First-principles data

[PBEsol+SOC] AlB2-type MnB2 in P6/mmm, [1-100]–[0001] shear strain: +3.38%: density of states within about 0.4 eV of the Fermi energy = 0.270 states/eV per atom, largest on-site spin moment = 2.375 Bohr magnetons, highest atom-resolved orbital moment mL in absolute value = 0.003 Bohr magnetons [expt.: unstrained MnB2 (P6/mmm): ordered moment 2.6 μB (for Mn, 77 K)]